First-principles data

Within HSE06, interstitial H near the interfaces of the Hf₀.₅Zr₀.₅O₂/SiO₂/Si(001) structure (interface 2 (first one between SiO₂ and Hf₀.₅Zr₀.₅O₂), 0.6 Å into a-SiO₂, bonded to 1 O (charge +1) or 1 Hf (charge -1)) (remark: one site in one model; the H stays a proton, with its electrons on the stack's own atoms; its depth differs with its charge; this method missed its lab check) is found to have an effective correlation energy U_eff at charge state 0 of -1.69 eV.
Within TASK, N on O's site near the interface of SiO2 on the polar faces of Al0.25Ga0.75N (2.5 Å into the amorphous SiO2 from interface 2, the N face, (000-1), of Al0.25Ga0.75N against SiO2, at a site bonded to 2 Si) (remark: one site in one model; the same calculation in HSE06 missed its lab check) is found to have an effective correlation energy U_eff at charge state 0 of 1.39 eV.
H_i near the SiO₂/Si₀.₇₅Ge₀.₂₅(001) interface, Si₀.₇₅Ge₀.₂₅ coherently strained to Si (depth of 0.9 Å in amorphous SiO₂ from interface 2, 1 O neighbor(s) in charge state +1, 1 Si neighbor(s) in charge state -1) was studied in HISS (remark: one site in one model; its rebonding leaves an atom further out short of a bond; a lower state of another sort isn't counted; the same calculation in HSE06 missed its lab check), where its effective correlation energy U_eff at charge state 0 equals 0.17 eV.
Within HSE06, interstitial In near the interface of amorphous HfO2 on amorphous InGaZn4O7 (6.0 Å into the amorphous HfO2 from interface 1, bonded to 6 O at charge +3, bonded to 1 Hf + 3 O at charge +1) (remark: one site in one model; not converged with the cell's size; this method missed its lab check) is found to have an effective correlation energy U_eff at charge state +2 of -0.65 eV.